Within LC-ωPBE-D3(BJ)/SMD//B3LYP-D4, OH⁻ attack on cluster-modeled low-k organosilicate (Si(CH3)(OH)2-OSiH3) in water with Si-O bond rupture (3 additional explicit water molecules, 1 M etchant, associative mechanism) (remark: this method missed its lab check; the change with temperature is unreliable) is found to have a log10 of the reaction rate per bond in 1/s from the Eyring equation at 80 °C with 1 M etchant of 2.4.
Within r²SCAN-D4/SMD//B3LYP-D4, the cleavage of the Si–N bond of the silicon nitride cluster model Si(NH2)3-NHSi(NH2)3 by HF in aqueous solution (3 additional explicit water molecules, 1 M etchant, associative mechanism) (remark: this method missed its lab check; the change with temperature is unreliable; probably overstates the barrier, as another protonated group would leave first; ωB97M-V's Si-N barriers are far below those from measured etch rates) is found to have a log10 of the reaction rate per bond in 1/s from the Eyring equation at 80 °C with 1 M etchant of 6.0.
Within LC-ωPBE-D3(BJ)/SMD//B3LYP-D4, nucleophilic attack by F⁻(aq) on the SiON model cluster SiF3-OSi(NH2)3 with rupture of the Si–O bond (3 additional explicit water molecules, 1 M etchant, associative mechanism) (remark: this method missed its lab check; the change with temperature is unreliable) is found to have a log10 of the reaction rate per bond in 1/s from the Eyring equation at 80 °C with 1 M etchant of 5.0.
Within PBE0-D3(BJ)/SMD//B3LYP-D4, the aqueous cleavage of the Si-C bond of SiF3-CH3 (a cluster model of a low-k organosilicate) by water (helped by NH3) (3 further explicit waters, etchant at 1 mol/L, associative path) (remark: this method missed its lab check; the change with temperature is unreliable) is found to have a log10 of the reaction rate per bond in 1/s from the Eyring equation at 80 °C with 1 M etchant of -8.2.
the aqueous cleavage of the Si-O bond of SiH(OSiH3)2-OSiH3 (a cluster model of hydrogen silsesquioxane) by acid hydrolysis with H3O⁺ (3 additional explicit water molecules, 1 M etchant, associative mechanism) was studied in r²SCAN-D4/SMD//B3LYP-D4 (remark: this method missed its lab check; the change with temperature is unreliable; probably too high, as the hydronium must stay beside the bond), where its log10 of the reaction rate per bond in 1/s from the Eyring equation at 80 °C with 1 M etchant equals -1.5 and its log10 of the reaction rate per bond in 1/s from the Eyring equation at 160 °C with 1 M etchant equals -0.8.
Within ωB97M-V/C-PCM//B3LYP-D4, the cleavage of the Ge–O bond by HCl in water for the GeH2(SiH3)-OH cluster model of SiGe (microsolvated by 3 additional H2O, c(preassociated etchant) = 1 mol/L, associative path) (remark: this method missed its lab check; the change with temperature is unreliable) is found to have a base-10 logarithm of the per-bond Eyring rate in s⁻¹ at 80 °C and a pre-associated etchant concentration of 1 mol L⁻¹ of 8.2.
Within PBE0-D3(BJ)/SMD//B3LYP-D4, the aqueous cleavage of the Si-Si bond of SiH2(SiH3)-SiH3 (a cluster model of silicon) by water (helped by F⁻) (3 further explicit waters, etchant at 1 mol/L, direct path with no adduct) (remark: this method missed its lab check; the change with temperature is unreliable; rough, as its top isn't a saddle) is found to have a log10 of the reaction rate per bond in 1/s from the Eyring equation at 80 °C with 1 M etchant of -5.4.
the reaction of the F⁻ anion with Si(NH2)3–N(CH3)SiH3 (model compound for SiCN) that cleaves the Si–N linkage in water (3 additional explicit water molecules, 1 M etchant, associative mechanism) was studied in r²SCAN-D4/SMD//B3LYP-D4 (remark: this method missed its lab check; the change with temperature is unreliable; ωB97M-V's Si-N barriers are far below those from measured etch rates), where its log10 of the reaction rate per bond in 1/s from the Eyring equation at 80 °C with 1 M etchant equals 1.4.
Within r²SCAN-D4/SMD//B3LYP-D4, the wet chemical oxidation of the Si-Si bond of SiF3-Si(SiH3)3 (Si cluster model) with aqueous H2O2 (3 more waters included explicitly, 1 mol dm⁻³ etchant, oxidation proceeds stepwise) (remark: this method missed its lab check; the change with temperature is unreliable) is found to have a log10 of the reaction rate per bond in 1/s from the Eyring equation at 80 °C with 1 M etchant of 7.3.
Within r²SCAN-D4/SMD//B3LYP-D4, B–O bond cleavage in B(OH)2-OSi(OH)3 (a borosilicate glass cluster model) by H3PO4 in aqueous solution (3 additional explicit water molecules, 1 M etchant, associative mechanism) (remark: this method missed its lab check; the change with temperature is unreliable) is found to have a log10 of the reaction rate per bond in 1/s from the Eyring equation at 80 °C with 1 M etchant of 5.0 and a log10 of the reaction rate per bond in 1/s from the Eyring equation at 160 °C with 1 M etchant of 4.5.
Within r²SCAN-D4/SMD//B3LYP-D4, the aqueous cleavage of the Si-O bond of Si(CH3)(OH)2-OSiH3 (a cluster model of a low-k organosilicate) by NH3 (3 further explicit waters, etchant at 1 mol/L, associative path) (remark: this method missed its lab check; the change with temperature is unreliable) is found to have a log10 of the reaction rate per bond in 1/s from the Eyring equation at 80 °C with 1 M etchant of -3.7.
Within PBE0-D3(BJ)/SMD//B3LYP-D4, the cleavage of the Si–O bond by HF in water for the Si(OSiH3)3-OSiH3 cluster model of SiO2 (3 additional explicit water molecules, 1 M etchant, associative mechanism) (remark: this method missed its lab check; the change with temperature is unreliable) is found to have a log10 of the reaction rate per bond in 1/s from the Eyring equation at 80 °C with 1 M etchant of 0.4.
Within LC-ωPBE-D3(BJ)/SMD//B3LYP-D4, the wet-etch step in which aqueous HF2⁻ breaks the Si-O bond of the SiO2 cluster model Si(OSiH3)2(OH)-OH (3 additional explicit water molecules, 1 M etchant, associative mechanism) (remark: this method missed its lab check; the change with temperature is unreliable) is found to have a log10 of the reaction rate per bond in 1/s from the Eyring equation at 80 °C with 1 M etchant of 2.5.
Within PBE0-D3(BJ)/SMD//B3LYP-D4, the aqueous cleavage of the Ga-N bond of Ga(OH)2(H2O)-NHGa(OH)2(H2O) (a cluster model of GaN) by H2PO4⁻ (3 further explicit waters, etchant at 1 mol/L, a path on which the metal first binds the new group) (remark: this method missed its lab check; the change with temperature is unreliable; the metal has fewer neighbors than in many solids, so may react far more easily than its film; the metal may hold too few waters; ωB97M-V's barriers on metals are below measured ones; forms with a further bridge, which can be much lower, were left out) is found to have a log10 of the reaction rate per bond in 1/s from the Eyring equation at 80 °C with 1 M etchant of 3.5 and a log10 of the reaction rate per bond in 1/s from the Eyring equation at 160 °C with 1 M etchant of 5.1.
the aqueous SiH2(SiH3)–F + H3O⁺ acid hydrolysis reaction (Si–F cleavage, cluster model of Si following a halogen etch) (3 additional explicit water molecules, 1 M etchant, associative mechanism) was studied in PBE0-D3(BJ)/SMD//B3LYP-D4 (remark: this method missed its lab check; the change with temperature is unreliable; probably too high, as the hydronium must stay beside the bond), where its log10 of the reaction rate per bond in 1/s from the Eyring equation at 80 °C with 1 M etchant equals 1.0 and its log10 of the reaction rate per bond in 1/s from the Eyring equation at 160 °C with 1 M etchant equals 1.7.
Within PBE0-D3(BJ)/SMD//B3LYP-D4, the wet chemical oxidation of the Si-Si bond of Si(SiH3)2(OH)-SiH3 (Si cluster model) with aqueous H2O2 (6 more waters included explicitly, 1 mol dm⁻³ etchant, oxidation proceeds stepwise) (remark: this method missed its lab check; the change with temperature is unreliable) is found to have a log10 of the reaction rate per bond in 1/s from the Eyring equation at 80 °C with 1 M etchant of -1.0.
the aqueous Si(SiH3)3–F + H3O⁺ acid hydrolysis reaction (Si–F cleavage, cluster model of Si following a halogen etch) (1 further explicit water, etchant at 1 mol/L, direct path with no adduct) was studied in LC-ωPBE-D3(BJ)/SMD//B3LYP-D4 (remark: this method missed its lab check; the change with temperature is unreliable; rough, as its top isn't a saddle; with so few waters the separated reactants lie too high, so the etchant seems too reactive), where its log10 of the reaction rate per bond in 1/s from the Eyring equation at 80 °C with 1 M etchant equals -3.6 and its log10 of the reaction rate per bond in 1/s from the Eyring equation at 160 °C with 1 M etchant equals -1.9.
Ge-H scission by OH⁻ (aq., Ge(SiH3)2F-H cluster for SiGe) (3 additional explicit water molecules, 1 M etchant, associative mechanism) was studied in LC-ωPBE-D3(BJ)/SMD//B3LYP-D4 (remark: this method missed its lab check; the change with temperature is unreliable; ωB97M-V's barriers for Ge and SiGe are far above those from measured etch rates), where its log10 of the reaction rate per bond in 1/s from the Eyring equation at 80 °C with 1 M etchant equals -3.3.
Within r²SCAN-D4/SMD//B3LYP-D4, the aqueous cleavage of the Si-O bond of Si(CH(CH3)2)(OH)2-OSiH3 (a cluster model of a low-k film or a silane's monolayer) by HF with H3O⁺ (microsolvated by 3 additional H2O, c(preassociated etchant) = 1 mol/L, associative path) (remark: this method missed its lab check; the change with temperature is unreliable) is found to have a base-10 logarithm of the per-bond Eyring rate in s⁻¹ at 80 °C and a pre-associated etchant concentration of 1 mol L⁻¹ of 1.6.
Within LC-ωPBE-D3(BJ)/SMD//B3LYP-D4, the aqueous cleavage of the Si-O bond of SiF3-OSiH3 (a cluster model of SiO2) by NH2O⁻ (3 further explicit waters, etchant at 1 mol/L, associative path) (remark: this method missed its lab check; the change with temperature is unreliable) is found to have a log10 of the reaction rate per bond in 1/s from the Eyring equation at 80 °C with 1 M etchant of 4.2.
Within r²SCAN-D4/SMD//B3LYP-D4, the hydrolysis of Si(OSiH3)(NH2)2-NHSiH3 (a SiON cluster model) at the Si-N bond by liquid water (associative reaction in pure water with 3 more waters included explicitly) (remark: this method missed its lab check; the change with temperature is unreliable; ωB97M-V's Si-N barriers are far below those from measured etch rates) is found to have a log10 of the Eyring rate constant per bond (s⁻¹) in pure water at 80 °C of 1.2 and a log10 of the Eyring rate constant per bond (s⁻¹) in pure water at 160 °C of 1.7.
the aqueous cleavage of the Si-O bond of SiF2-O in the ring SiF2O(SiH2O)4 (a cluster model of SiO2) by F⁻ (3 additional explicit water molecules, 1 M etchant, associative mechanism) was studied in PBE0-D3(BJ)/SMD//B3LYP-D4 (remark: this method missed its lab check; the change with temperature is unreliable), where its log10 of the reaction rate per bond in 1/s from the Eyring equation at 80 °C with 1 M etchant equals 5.1.
Within ωB97M-V/C-PCM//B3LYP-D4, the aqueous cleavage of the Si-O bond of Si(OH)2F-OSi(OH)3 (a cluster model of SiO2) by OH⁻ (4 further explicit waters, etchant at 1 mol/L, associative path) (remark: this method missed its lab check; the change with temperature is unreliable) is found to have a log10 of the reaction rate per bond in 1/s from the Eyring equation at 80 °C with 1 M etchant of 6.1.
the reaction in which HOCl oxidises the Ge–Ge bond of the germanium model fragment GeH2(GeH3)-GeH3 in an aqueous medium (single-step oxidation in 1 M etchant, 3 extra water molecules treated explicitly) was studied in r²SCAN-D4/SMD//B3LYP-D4 (remark: this method missed its lab check; the change with temperature is unreliable; B3LYP-D4 and ωB97M-V disagree, so the saddle may be misplaced; ωB97M-V's barriers for Ge and SiGe are far above those from measured etch rates), where its log10 of the reaction rate per bond in 1/s from the Eyring equation at 80 °C with 1 M etchant equals -1.8.